Computed values

| crystal | space group | method | enthalpy of formation [eV per atom] |
|---|---|---|---|
| Cu2SnO5 | #15 | r2SCAN+rVV10 | -1.0 |